Computed values

evGW0@r2SCAN run on SnHfSi2O7 (C2) finished: calculated max. energy gap near E_F = 4.891 eV, calculated HOMO-LUMO energy gap ΔE_HL = 4.891 eV
WC run on MnZn2N3 (Cmc2_1), (100) slab, 9.4 Å film (remark: not the ground state; doubtful: it includes the strain energy of another functional's geometry) finished: surface formation energy = 1.3 J/m2
r2SCAN meta-GGA run on beta-mercury sulfide (F-43m), Au at the Hg position, 1 in 27 finished: substitution energy = 1.3 eV
rVV10 run on SiBi4Se7 (P-3m1), Te at the Bi position (site 1 of 2), 1 in 12 finished: substitution energy = 1.5 eV
r2SCAN meta-GGA run on Na2AgTlF6 (R3), neutral Tl vacancy, 40-atom cell finished: M_tot per cell = 3 Bohr magnetons, largest on-site spin moment = 0.558 Bohr magnetons
WC run on Cs2SrZn2Se4 (C2/m), (010) slab, 8.4 Å film (remark: doubtful: it includes the strain energy of another functional's geometry) finished: surface formation energy = 0.4 J/m2
DFT (PBEsol) run on chalcopyrite CuBS2, Co at the Cu position, 1 in 8 finished: M_tot per cell = 2 Bohr magnetons, largest on-site spin moment = 1.483 Bohr magnetons
r2SCAN meta-GGA run on TiCoSi (P-62m), Nb at the Ti position, 1 in 9 finished: a-axis length = 5.984 angstrom, c-axis length = 3.704 angstrom, avg. dopant–NN distance (15 neighbors) = 2.820 angstrom, relative change in volume per atom = 0.443 %